Simulation summary

Calculations on Br5 In1 K4 (#87) with DFT (LDA) (remark: doubtful: it includes the strain energy of another functional's geometry) yield an enthalpy of formation of -1.72 eV/atom.

Calculations on ordered Hf<sub>0.5</sub>Zr<sub>0.5</sub>Cl<sub>2</sub> (#6) with MACE-MPA-0+D3(BJ) (machine-learned potential) (remark: doubtful: it relaxed to a cell whose proportions differ from the given one's by over 8%) yield an alloy formation enthalpy from the Fmm2 parent compounds ZrCl<sub>2</sub> and HfCl<sub>2</sub> of -3.818 meV atom⁻¹.